Simulation summary

Compound, Symmetry, Theory, Remark, Formation energy from the elements [eV atom⁻¹]
K2TlCl3, Immm, LDA, doubtful: it includes the strain energy of another functional's geometry, -1.7
Pb4ZnTeSe4, I4/m, TM, doubtful: it includes the strain energy of another functional's geometry, -0.4
Rh3Ir, Pm-3m, LDA, -, 0.0
Sc2Se2Te, Immm, PET-OMAD-S+D3(BJ) (machine-learned potential), -, -1.5
HfAu4Ga, Cmmm, rMS-RPBEl, -, -0.4
Cd3S2Se, R3m, PET-OMat-S (machine-learned potential), -, -0.6
Mg2TeH2, I4/mmm, PET-MAD-S 1.6 (machine-learned potential), -, -0.3
Ti4CN, I-4m2, r2SCAN+SOC, -, -1.1
NaPt2Te3, R-3m, r2SCAN, -, -0.6
AlNb2GaSb2, P-4m2, PBEsol, -, -0.3
Pb2SbAsO4I2, Amm2, rSCAN, -, -1.2
CdGa4Bi4Se, R3m, HSE06, -, -0.2
NbTiSSe3, P3m1, HSE06+D3(BJ), -, -1.1
MgHg2MnTe4, P-4m2, r2SCAN, not the ground state, -0.5
Li2Ta2SeS3, P3m1, optB88-vdW, doubtful: it includes the strain energy of another functional's geometry, -1.4
Bi3Sb3WO12, R3, PBEsol, -, -1.5
SrGa4, I4/mmm, PET-MAD-S 1.6 (machine-learned potential), -, -0.5
V3IrRh2, C2/m, OFR2, -, -0.4
AlSiCN, P3m1, PBEsol+D3(BJ), doubtful: it includes the strain energy of another functional's geometry, -0.9
Ga3AlSb2P2, Cmm2, PBEsol, -, -0.2
Mn2ReFeB4, Pm, AM05, doubtful: it includes the strain energy of another functional's geometry, -0.4
Na3HF2, Immm, r2SCAN+D3(BJ)-ATM, -, -2.1
As2OSe2, C2/m, MACE-MPA-0+D3(BJ) (machine-learned potential), -, -0.5
InGaPAs, P3m1, HSE06, -, -0.4
Sn2AsPS6, R3, r2SCAN+rVV10, -, -0.3
IrRhAl4, C2/m, MACE-MPA-0 (machine-learned potential), -, -0.8
InGaAl2Sb3As, Cm, PBEsol, -, -0.2
BaAl2B2O7, R32, PBEsol, -, -2.6
CuNi2Co3, P4/mmm, PBEsol, -, 0.1
Ba2CaCl6, P-62m, HSE06, -, -2.6
CaAuZn2Si, I4mm, optB88-vdW, -, -0.5
Fr2Rb4IBr5, C2/m, r2SCAN+SOC, doubtful: it includes the strain energy of another functional's geometry, -2.0